Calculated properties

Compound & System & Theory & Remark & ⁶⁷Zn NQCC (C_Q) [MHz] & Quadrupolar asymmetry \\
\hline
amorphous InGaZnO4 of low density (5.24 g/cm³) & Zn atom (bonded to 3 O; to 4 O without the defect; 1.71 Å from the defect) at an O vacancy (charge 0; the missing O was bonded to 1 In and 2 Zn; nearest metals In at 1.7 Å, Zn at 1.7 Å, Zn at 2.9 Å, Ga at 3.1 Å and Ga at 3.3 Å) & DFT-r2SCAN & such values missed their lab check; a learned potential made the glass & 19.1 & 0.32 \\